Crystal; System; Functional; Remark; Minimum segregation energy over all sites, relative to a substitutional site in bulk Au (negative if bound) [eV]
fcc Au Σ9 (221)[11̄0] symmetrical tilt grain boundary with Pb impurity; A = 0.77 nm² per solute; RPBE; the same calculation in r2SCAN missed its lab check; -0.45